We ran r²SCAN on Ni at the Σ19 (116)[1-10] symmetric tilt grain boundary in bcc Mo (substituting on the most open Mo site, one solute atom per 0.61 nm²) (remark: this method missed its lab check) and found that its E_seg vs. substitutional solute in bulk Mo (E_seg < 0: segregation favored) is -0.26 eV.